First-principles data

Calculations on Ga2Al2SbAs3 (Fmm2) (at 4 GPa) with GGA-PBEsol yield an a-axis lattice constant of 8.051 angstrom, a lattice constant b of 8.045 angstrom, a cell length c of 11.35 angstrom, a ρ of 4.880 g cm⁻³, an average nearest-neighbour interatomic distance of 2.436 angstrom and a minimum first-shell distance around Al of 2.412 angstrom.
Calculations on a sheet of WReO6 (on the lattice of WMoO6) with GGA-PBEsol yield an average nearest-neighbour interatomic distance of 1.812 angstrom, a vertical distance between the top and bottom atoms of 6.299 angstrom and a Re-site bond length averaged over the 5 nearest neighbours of 1.870 angstrom.
Calculations on NiGe2 (nickel digermanide) (Cmce) (+1% (001) biaxial strain) with GGA-PBEsol (remark: doubtful) yield a ΔE vs. the undeformed cell of 2.036 meV/atom.
With GGA-PBE, we obtain for PdPtSi2 (Cc) a ρ of 9.770 g cm⁻³, an average nearest-neighbour interatomic distance of 2.449 angstrom, an a-axis lattice constant of 7.106 angstrom, a lattice constant b of 11.27 angstrom, a cell length c of 7.032 angstrom and an angle between the a and c axes of the conventional cell of 120.3 deg.